Formula, Space group, Case, Theory, Share of the mode's kinetic energy (on the defect's B), Share of the mode's kinetic energy (on an N 1.46 Å from the defect's B), Share of the mode's kinetic energy (on an N 1.47 Å from the defect's B), Angle of the motion from the c axis (for the defect's B) [degrees]
wurtzite GaN, P63mc, "B on Ga's site next to interstitial N, charge +2, Cs symmetry, local vibrational mode: the 2nd highest of 11", DFT (r2SCAN), 0.66, 0.18, 0.14, 32